Q: What does ωB97X-D3(BJ) give for gaseous Y(OAc)3⁺ (doublet, cation of: tris(acetato)yttrium)?
A: The zero-point energy is 4.141 eV.

Q: What does ωB97X-D3(BJ) give for gaseous W(O)Et4 (name: tetraethyloxotungsten)?
A: The zero-point energy is 7.207 eV.

Task: estimate the ωB97X-D3(BJ) result for gaseous TeCl(NHtBu)⁺ (doublet, cation of: (tert-butylamido)chlorotellurium) (remark: the ion is at best metastable).
Answer: zero-point energy 3.799 eV

Q: What does ωB97X-D3(BJ) give for gaseous GaMe2(hmds)⁺ (doublet, cation of: (bis(trimethylsilyl)amido)dimethylgallium)?
A: The zero-point energy is 8.222 eV.

Task: estimate the ωB97X-D3(BJ) result for gaseous WF5(NiPr2) (name: (diisopropylamido)pentafluorotungsten).
Answer: zero-point energy 5.712 eV

Q: What does ωB97X-D3(BJ) give for gaseous SbCl3(SMe2)⁻ (doublet, anion of: trichloro(dimethyl sulfide)antimony)?
A: The zero-point energy is 2.167 eV.

Task: estimate the ωB97X-D3(BJ) result for gaseous SbCl3(PMe3)⁺ (doublet, in loosely held pieces, cation of: trichloro(trimethylphosphine)antimony).
Answer: zero-point energy 3.209 eV

Q: What does ωB97X-D3(BJ) give for gaseous TeH(NEt2) (name: (diethylamido)hydridotellurium)?
A: The zero-point energy is 3.991 eV.

Task: estimate the ωB97X-D3(BJ) result for gaseous SbCl3(py) (name: trichloro(pyridine)antimony).
Answer: zero-point energy 2.580 eV

Q: What does ωB97X-D3(BJ) give for gaseous Pt(OH)(dmap)⁺ (doublet, cation of: (1-dimethylamino-2-propoxo)(hydroxo)platinum)?
A: The zero-point energy is 5.172 eV.

Q: What does ωB97X-D3(BJ) give for gaseous SbH(tBu)2⁺ (doublet, cation of: bis(tert-butyl)hydridoantimony)?
A: The zero-point energy is 6.831 eV.

Q: What does ωB97X-D3(BJ) give for gaseous ScEt2(OH)⁻ (doublet, rearranged, anion of: diethyl(hydroxo)scandium)?
A: The zero-point energy is 3.715 eV.